First-principles data

Compound  Case  Functional  Remark  Result
hydrogenated a-SiC containing 42 atom % H (Si40C44H60 supercell)  reaction Si-H + HBr → Si-Br + H2 of one molecule with one Si-H bond, at one 1.49 Å bond picked as typical, with the attacked Si bonded to 2 H and 2 C, and the leaving H to 1 Si, at the transition state  r2SCAN+rVV10  the glass is a bond-switching model  Bader charge on Si at the site of attack 2.61 e; Bader effective charge of the departing H atom -0.10 e; Bader charge of the bromine from the molecule -0.62 e; transferred-H Bader charge 0.02 e
a-SiOCN containing 11 at.% H (Si40O40N18C10H14 cell)  reaction Si-C + H2S → Si-SH + H-C of one molecule with one Si-C bond, at one 2.03 Å bond picked for a low transition state, with the attacked Si bonded to 1 O, 1 N and 2 C, and the leaving C to 4 Si at angles of 99°, 115° and 116° to the bond, before the molecule comes  r2SCAN+rVV10  the glass is a bond-switching model  Bader charge on Si at the site of attack 2.93 e; Bader effective charge of the departing C atom -2.69 e